Simulation summary

tetragonal (P42/nmc) ZrO2 with Sc on 6.25% of the cation sites and compensating vacancies on 1.56% of the O sites, clamped to the polar phase's (001) plane at -1% biaxial strain, in its own lowest orientation, one quasi-random Zr30Sc2O63 cell | LDA (remark: the same calculation in r2SCAN+rVV10 missed its lab check) | relative energy (polar Pca2_1 film = 0) -8.3 meV per formula unit
AlHMe2 adsorbed on bare Ge(100), with buckled dimers (p(2×2)), adsorbed without dissociation, 0.78/nm² | r²SCAN+rVV10 (remark: at best metastable, as a reacted form is lower in r2SCAN+rVV10) | shortest interfacial Al-Ge bond, adsorbate Al to substrate Ge 2.58 Å | shortest interfacial C-Ge bond, adsorbate C to substrate Ge 2.13 Å | largest Δr(Al–C) upon adsorption 0.287 Å | largest Δr(Al–H) upon adsorption -0.010 Å | largest Δr(C–H) upon adsorption 0.010 Å
Σ3 (552)/(112)[11̄0] ATGB in CsCl-type IrAl | r2SCAN (remark: not checked against measurements) | ideal work of separation 3.47 J/m²
2H-MoS2 (P63/mmc) with P on 2.08% of the S sites (7.7×10²⁰ cm⁻³), bulk layered crystal, periodic array of neutral dopants, at the undoped r2SCAN+rVV10 lattice, no spin-orbit coupling | LAK on r²SCAN+rVV10 geometries (remark: not checked against measurements) | ratio of doped to pristine band group velocity at the Fermi level, with supercell folding corrected for 0.96 | retained spectral weight (unfolded band, Fermi surface) 84 % | site-projected band weight on P (Fermi surface) 5.9 % | percentage contribution of the replaced atom to the undoped band at the Fermi level 0.6 %
Si₄₄N₆₂H₂₆ supercell representing amorphous SiN:H with 20 at% H, one H2O molecule, guest in the most stable position of one cell, its centre 2.13 Å from the nearest atom of the empty glass, nearest guest–host pair H–N at 1.90 Å | r²SCAN on r²SCAN+rVV10 geometries (remark: not checked against measurements; the glass is a bond-switching model; for the intact gas, which may also react with the glass) | E(host + dissolved gas) − E(host) − E(free gas) -0.69 eV
hexagonal La2O3 [P-3m1], vacancy of O, charge -1, spin 1/2, on the O site with 6 La at a mean 2.73 Å, about C3v symmetry, nucleus: La with 7 O at 2.37 to 2.82 Å, with the most spin, mean of 3 alike | HSE06 (remark: hardly checked against measurements for such a metal; this charge is never the stable one; the defect's images may have set the spin's place; the orbital term is left out, and may be large; the isotropic part lacks core polarization) | A_iso(¹³⁹La) -5.94 MHz | anisotropic ¹³⁹La hyperfine coupling constant b (A∥ = a + 2b) 4.55 MHz
Ge_Mo point defect in suspended monolayer 2H-MoTe₂ | r²SCAN+rVV10 + SOC (remark: such values missed their lab check) | E(2−/−) - E_VBM 1.25 eV | E_CBM - E(2−/−) -0.22 eV | (-1/-2) charge transition level relative to the vacuum level -3.69 eV
MgCu2-type YNi₂, after r2SCAN structural relaxation | HSE06 + Boltzmann transport with a constant mean free path (remark: the same calculation in r2SCAN missed its lab check; the mean Hall coefficient's sign depends on the scattering that is assumed) | ordinary Hall effect (OHE) coefficient at 295 K (weak field, negative for electrons) -4.26 ×10⁻¹⁰ m³/C
tetragonal-phase (P4mm) BaTiO₃(001) with RuO₂-terminated SrRuO₃(001) top and bottom contacts shorted together, 25 cation planes with BaO outermost, SrRuO₃ (Pm-3m perovskite) strained to the film's in-plane cell, sharp-interface monodomain model | RPBE on r²SCAN+rVV10 geometries (remark: the same calculation in HSE06 missed its lab check; sensitive to spin; a band edge is near the Fermi level in r2SCAN+rVV10, so carriers may spill into the film) | Schottky barrier for electrons Φ_Bn (P away from the contact) 0.91 eV | n-type SBH (polarization into the interface) 0.07 eV | hole Schottky barrier height with polarization pointing away from the interface 0.98 eV | depth of the valence-band maximum below the electrode Fermi level (P toward the interface) 1.82 eV
amorphous form of InGaZnO₄, O atom (neighbours In at 2.02 Å (which has 4 O), In at 2.10 Å (6 O), In at 2.24 Å (4 O); 3.09 Å from the defect) at an O vacancy holding one H (charge 0; as H on metal; the missing O was bonded to 1 In, 1 Ga and 1 Zn; nearest metals Ga at 1.6 Å, In at 1.8 Å, Ga at 2.6 Å, Ga at 3.5 Å and Ga at 3.6 Å) | LAK on r²SCAN geometries (remark: not checked against measurements; a learned potential made the glass; the structure isn't a minimum in HSE06; this form is never the stable one in HSE06) | isotropic hyperfine interaction constant of the ¹⁷O nucleus -65.5 MHz | smallest-magnitude principal value of the ¹⁷O hyperfine tensor -55.1 MHz | principal ¹⁷O hyperfine coupling constant of intermediate magnitude -55.2 MHz | largest-magnitude principal value of the ¹⁷O hyperfine tensor -86.2 MHz
the aqueous cleavage of the Si-C bond of Si(NH2)3-CH2SiH3 (a cluster model of SiCN) by acid hydrolysis with H3O⁺, 3 further explicit waters, etchant at 1 mol/L, associative path | ωB97M-V/C-PCM//B3LYP-D4 (remark: this method missed its lab check) | Gibbs energy ΔG of the post-reactive complex relative to the reactants at infinite separation (25 °C) -165.7 kJ/mol
amorphous SiO₂ with 4.1 OH/nm², HfCl4 adsorbed on a full inhibitor layer of butyltrihydroxysilane (bound by Si(nBu)(OH)3 + H* → SiC4H11O2* + H2O; 2.8 per nm²), less one molecule per cell,, lateral cell area: 1.45 nm² | transition-state theory on rev-vdW-DF2//r²SCAN+rVV10 (remark: not checked against measurements; one patch of a glass that a learned potential made; the slab has a lower form; with estimated vibrations) | Arrhenius E_des for intact molecular desorption at 250 °C 1.43 eV | base-10 logarithm of the rate constant for desorption of the intact molecule in s⁻¹ at 150 °C 1.4 | base-10 logarithm of the rate constant for desorption of the intact molecule in s⁻¹ at 250 °C 4.6 | base-10 logarithm of the rate constant for desorption of the intact molecule in s⁻¹ at 350 °C 6.8
hexagonal TaSi₂ [P6₂22], silicon interstitial (Siᵢ) | r²SCAN + transition-state theory with r²SCAN vibrations (remark: this method missed its lab check on diffusion in compounds) | log10 D_d ∥ c (defect diffusivity in cm²/s, T = 300 °C) -6.4
cleavage of the Si-N bond in Si(NH₂)₂(OH)-NHSiH₃ (Si3N4 cluster model) by aqueous HF in the presence of HCl, with 3 extra waters treated explicitly, 1 mol L⁻¹ preassembled etchant, via an associative path other than the lowest path identified | LC-ωPBE-D3(BJ)/SMD//B3LYP-D4 (remark: this method missed its lab check; the vibrations don't confirm a saddle; ωB97M-V's Si-N barriers are far below those from measured etch rates) | ΔG‡(25 °C, largest rise from reactants or any earlier minimum) 42.3 kJ/mol
GaN [P63mc], interstitial Na at the prismatic stacking fault on (11-20), with a shift of 1/2[1-101], charge +1 | r2SCAN (remark: not checked against measurements) | segregation energy for the most stable site in the planar fault, with negative values meaning binding -2.578 eV
hydroxylated (0001) surface of α-Al₂O₃ at a bridging OH coverage of 15.3 nm⁻², band of the bend of OH bonded to two Al (one mode per cell) at the reacting site after the step O-H* + SiH3(NSi2H6) → O-SiH3* + disilazane, lateral cell size 1.4 nm² | PBEsol (remark: such values missed their lab check in r2SCAN+rVV10; the product may have lower forms) | vibrational frequency in the harmonic approximation 859 1/cm
tetragonal Al₃Ta(101) surface [I4/mmm], outer planes as cut: Al/Ta/Al/Al at depths of 0.0/0.9/1.8/2.6 Å, axes: 3.8 × 3.8 × 8.6 Å | optB88-vdW//rev-vdW-DF2 (remark: not checked against measurements) | E_surf (at mid-range chemical potentials) 2.37 J/m²
clean (100) surface of TiN, inhibitor layer of butylsilane (bound by SiH3(nBu) → SiC4H11* + ½ H2), lateral cell area: 1.78 nm² | RPBE//r²SCAN+rVV10 (remark: r2SCAN+rVV10 missed its lab check on layers' densities and losses; its electronic state is in doubt) | mean reaction energy of the molecules added between 2.2 and 3.4 per nm² 0.72 eV | mean reaction energy of the molecules added between 3.4 and 3.9 per nm² 0.92 eV | mean reaction energy of the molecules added between 3.9 and 4.5 per nm² 1.15 eV | mean reaction energy of the molecules added between 4.5 and 5 per nm² 1.59 eV
cubic Ta [Im3̄m], under [110] uniaxial tensile stress | r2SCAN (remark: past the first instability in r2SCAN) | relative change in volume ΔV/V_0 under 25% tensile strain 12.1 % | relative change in volume ΔV/V_0 under 27.5% tensile strain 13.6 % | relative change in volume ΔV/V_0 under 30% tensile strain 15.3 % | relative change in volume ΔV/V_0 under 32.5% tensile strain 17.2 % | relative change in volume ΔV/V_0 under 35% tensile strain 18.9 % | relative change in volume ΔV/V_0 under 37.5% tensile strain 20.7 %
wet-etch step in which aqueous HF and H₃O⁺ together break the Si-O bond of SiH(OH)₂-OSiH₃ (a cluster representing HSQ), with 3 extra waters treated explicitly, 1 mol L⁻¹ preassembled etchant, via an associative path other than the lowest path identified | DLPNO-CCSD(T)/CBS//B3LYP-D4 plus ωB97M-V/SMD solvation (remark: this method missed its lab check) | ΔG‡(25 °C, largest rise from reactants or any earlier minimum) 71.4 kJ/mol
(100) 180° DW in the tetragonal phase of KNbO₃, biaxially strained by -3% in the plane perpendicular to the polarization | PBEsol (remark: the same calculation in r2SCAN+rVV10 missed its lab check) | tanh-profile domain wall width, 2ξ 2.0 Å
titanium-doped ZrO₂ in the polar Pca2_1 phase, Ti on 6.25% of cation sites, (001)-oriented film at -1% epitaxial strain, biaxial, one Zr₃₀Ti₂O₆₄ special quasirandom structure, uniform switching through the Pbcm phase, oxygen ions passing through the cation planes | r2SCAN (remark: the same calculation in r2SCAN+rVV10 missed its lab check; real films switch at far lower fields) | intrinsic coercive field from the maximum slope of the switching path, forward 13.5 MV/cm | E_c,int from the path's maximum slope, backward direction 13.5 MV/cm
an isolated pair of neutral Al and Te atoms, lowest electronic state found, classical scattering by the repulsive part of the potential, by centre-of-mass energy | scalar-relativistic CCSD(T) (remark: not checked against measurements; less sure, as one determinant describes the pair poorly) | momentum-transfer cross section at 1000 eV 1.22 Å² | momentum-transfer cross section at 3000 eV 0.572 Å²
Si [Fd-3m], ordered alloy with Zn on 1 of 16 Si sites, neutral Si15Zn cell of symmetry F-43m, in tension along [111], other stresses relaxed | r2SCAN | deformation energy ΔE at 15% strain in tension 170.4 meV per atom | deformation energy ΔE at 17.5% strain in tension 227.2 meV per atom | deformation energy ΔE at 20% strain in tension 285.8 meV per atom | deformation energy ΔE at 22.5% strain in tension 343.5 meV per atom
gas-phase dissociative ionization e⁻ + YH(NHMe)2 → Y(NHMe)2 + H⁺ + 2 e⁻ | B2GP-PLYP-D3(BJ)//ωB97X-D3(BJ) (remark: not checked against measurements) | thermochemical threshold E_th(0 K) 16.51 eV
SiH(SiH₃)₂-H + ClO⁻ reaction (aqueous Si-H oxidation, cluster model of Si), with 3 extra water molecules treated explicitly, 1 mol L⁻¹ etchant, oxidation via a multistep mechanism | ωB97M-V/SMD//B3LYP-D4 (remark: this method missed its lab check) | ΔG‡ component at 25 °C from the electronic energy in vacuum -18.5 kJ/mol | continuum solvation correction ΔΔG_solv to the free-energy barrier at 25 °C 61.5 kJ/mol | ZPE correction to the activation free energy at 25 °C 3.5 kJ/mol | finite-temperature enthalpy correction to the Gibbs free energy barrier (without ZPVE) at 25 °C -0.2 kJ/mol | contribution of the entropy of activation to ΔG‡ at 25 °C (−TΔS‡) 53.1 kJ/mol
gas-phase dissociative ionization e⁻ + AlCpH2 → AlH2⁺ + Cp + 2 e⁻ | CCSD(T)//ωB97X-D3(BJ) (remark: not checked against measurements) | thermochemical threshold E_th(0 K) 10.51 eV
Ti substituting for Ru at the Σ5 (310)[001] symmetric tilt grain boundary in RuAl with the CsCl structure, on a Ru site at a distance of 1.2 Å from the grain boundary plane, 1 solute atom per 0.84 nm² of boundary | r2SCAN (remark: not checked against measurements) | impurity segregation energy with respect to a substitutional lattice site in bulk RuAl (negative if bound) 0.25 eV
amorphous Si₃N₄ network, reaction Si-N + H2S → Si-SH + H-N of one molecule with one Si-N bond, single typical site: bond length 1.81 Å, Si under attack with 4 N neighbors, departing N with 3 Si neighbors and angles to the bond of 114° and 125° | rev-vdW-DF2 on r²SCAN+rVV10 geometries (remark: barely checked against measurements; a learned potential made the glass; other bonds change too; probably about 0.2 eV too low, to judge by coupled cluster on molecules; the highest of 2 saddles; includes the molecule's move from another atom, where it may react more easily; a higher saddle may lie on the way) | activation energy relative to the molecule's lowest-energy state next to the bond 1.16 eV
GaMe3 adsorbed on bare Ni(111), coverage 1.20 per nm², reacted: split into GaCH3 (on Ni) and 2 × CH3 (on Ni), 2 Ga-C bonds opened | rev-vdW-DF2 (remark: the same calculation in r2SCAN+rVV10 missed its lab check) | reactive adsorption energy from the gas (negative if exothermic) -2.50 eV
gas-phase reaction PEt3 + H2O → PEt2(OH) + C2H6 | CCSD(T)//PBE0-D3(BJ) (remark: not checked against measurements; the barrier from the reactants' complex may be much higher) | Δ‡H (one step, 298 K, from separated reactants) 312.6 kJ/mol
non-crystalline In–Ga–Zn oxide with [In]:[Ga]:[Zn] = 1:1:2, O atom (of a hydroxyl; neighbours Zn at 1.93 Å (which has 4 O), Zn at 2.05 Å (5 O), Zn at 2.06 Å (4 O); H at 0.984 Å; 0.98 Å from the defect) at interstitial H (charge +1; as a hydroxyl; nearest metals Zn at 2.3 Å, Zn at 2.6 Å, Zn at 2.6 Å, In at 2.7 Å and In at 2.8 Å), broadening of 1 eV, energy axis shifted so the ZnO peak matches experiment | r²SCAN with half a core hole (remark: such values missed their lab check; a learned potential made the glass) | rising-edge energy at 0.25 Mb in the O K-edge absorption spectrum 533.91 eV | center of gravity of the O K-edge absorption from 528 to 548 eV 540.52 eV | energy position of peak 1 of 2 in the O K-edge X-ray absorption near-edge structure 536.9 eV | O K-edge absorption peak energy (2nd of 2 peaks) 540.6 eV